Calculated properties

With r2SCAN, we obtain for Y4P3Bi in Pm-3m a ΔH<sub>f</sub> of -1.57 eV atom⁻¹.
With r2SCAN, we obtain for RbCd4P2As in R-3m a ΔH<sub>f</sub> of -0.31 eV atom⁻¹.
With r2SCAN+rVV10, we obtain for rhombohedral NbBSe in R-3m a ΔH<sub>f</sub> of -0.93 eV atom⁻¹.
With LDA, we obtain for LiGaSe2 in Ibam (remark: doubtful: it includes the strain energy of another functional's geometry) a ΔH<sub>f</sub> of -0.81 eV atom⁻¹.
Calculations on tetragonal LaIr<sub>2</sub>Al<sub>2</sub> in I4/mmm with rev-vdW-DF2 yield a ΔH<sub>f</sub> of -0.77 eV atom⁻¹.
With PBEsol, we obtain for orthorhombic TaNb<sub>3</sub>Pt<sub>8</sub> in Immm a ΔH<sub>f</sub> of -0.70 eV atom⁻¹.
With r2SCAN, we obtain for rhombohedral MgTi<sub>2</sub>TaO<sub>6</sub> in R3 a ΔH<sub>f</sub> of -3.01 eV atom⁻¹.
Calculations on hexagonal Hf<sub>2</sub>Zr<sub>2</sub>Al<sub>3</sub> in P6/mmm with PBEsol yield a ΔH<sub>f</sub> of -0.42 eV atom⁻¹.
With PBEsol, we obtain for triclinic Y<sub>2</sub>SnTe<sub>4</sub> in P-1 (P-1 ordered phase) a ΔH<sub>f</sub> of -1.05 eV atom⁻¹.
With r2SCAN, we obtain for BaSrNb4O12 in P2/m a ΔH<sub>f</sub> of -3.17 eV atom⁻¹.
With SevenNet-0 (machine-learned potential), we obtain for Zr4Ni in I4/mmm a ΔH<sub>f</sub> of -0.13 eV atom⁻¹.
Calculations on triclinic Ca<sub>2</sub>Pb<sub>2</sub>SbPAs<sub>2</sub> in P1 with r2SCAN yield a ΔH<sub>f</sub> of -0.46 eV atom⁻¹.
With SevenNet-l3i5 (machine-learned potential), we obtain for monoclinic Cd<sub>4</sub>ZnSe<sub>3</sub>STe in C2 (C2 chemical order, 40% hetero-pairs) a ΔH<sub>f</sub> of -0.60 eV atom⁻¹.
Calculations on ScZr2NbC4 in Imma with PBEsol yield a ΔH<sub>f</sub> of -0.78 eV atom⁻¹.
Calculations on rhombohedral Cr<sub>3</sub>MnSe<sub>8</sub> in R-3m with LDA (remark: doubtful: it includes the strain energy of another functional's geometry) yield a ΔH<sub>f</sub> of -0.34 eV atom⁻¹.
With HSE06, we obtain for monoclinic Nb<sub>3</sub>Cr in C2/m a ΔH<sub>f</sub> of 0.30 eV atom⁻¹.
Calculations on tetragonal Sn<sub>2</sub>Ge<sub>2</sub>SeTe<sub>3</sub> in I4/mmm with r2SCAN yield a ΔH<sub>f</sub> of -0.12 eV atom⁻¹.
Calculations on orthorhombic La<sub>2</sub>Pt<sub>3</sub>Pd<sub>4</sub> in Fmmm with r2SCAN-L (remark: doubtful: it includes the strain energy of another functional's geometry) yield a ΔH<sub>f</sub> of -0.81 eV atom⁻¹.
Calculations on Mg2CdZn2Te5 in I-4m2 with PET-MAD-S 1.6 (machine-learned potential) yield a ΔH<sub>f</sub> of -0.78 eV atom⁻¹.
With PBEsol+D3, we obtain for orthorhombic ZnAsP in I2<sub>1</sub>2<sub>1</sub>2<sub>1</sub> (remark: doubtful: it includes the strain energy of another functional's geometry) a ΔH<sub>f</sub> of -0.09 eV atom⁻¹.
Calculations on Nb4W2RuCu in R-3m with HSE06 yield a ΔH<sub>f</sub> of -0.07 eV atom⁻¹.
With PBEsol, we obtain for Fe9Co2Pd in P4/mmm a ΔH<sub>f</sub> of 0.03 eV atom⁻¹.
With LAK, we obtain for Ti4GaS8 in F-43m (remark: doubtful: it includes the strain energy of another functional's geometry) a ΔH<sub>f</sub> of -1.46 eV atom⁻¹.
Calculations on Rb2AsSnH in P21/m with PET-MAD-S 1.6 (machine-learned potential) yield a ΔH<sub>f</sub> of -0.43 eV atom⁻¹.
Calculations on tetragonal BaAuZn<sub>2</sub>Ge in I4mm with HSE06 yield a ΔH<sub>f</sub> of -0.47 eV atom⁻¹.
Calculations on orthorhombic ZrSPo in Pnma with PET-MAD-S 1.6+D3(BJ) (machine-learned potential) yield a ΔH<sub>f</sub> of -1.28 eV atom⁻¹.
Calculations on monoclinic CoCu<sub>2</sub> in P2<sub>1</sub>/m with SevenNet-l3i5 (machine-learned potential) (remark: not the ground state) yield a ΔH<sub>f</sub> of 0.08 eV atom⁻¹.
Calculations on Pt2Au3 in I4/mmm with MACE-MPA-0 (machine-learned potential) yield a ΔH<sub>f</sub> of 0.05 eV atom⁻¹.
With rev-vdW-DF2, we obtain for monoclinic H<sub>2</sub>ZnF<sub>4</sub> in C2/m a ΔH<sub>f</sub> of -1.82 eV atom⁻¹.
With LDA, we obtain for rhombohedral GeSbTe<sub>3</sub> in R-3 (remark: doubtful: it includes the strain energy of another functional's geometry) a ΔH<sub>f</sub> of -0.05 eV atom⁻¹.
Calculations on B4N2PAs in Cm with MACE-MPA-0 (machine-learned potential) yield a ΔH<sub>f</sub> of -0.09 eV atom⁻¹.
With PET-OMat-S (machine-learned potential), we obtain for tetragonal Pb<sub>4</sub>MgSe<sub>2</sub>Te<sub>3</sub> in I4mm a ΔH<sub>f</sub> of -0.53 eV atom⁻¹.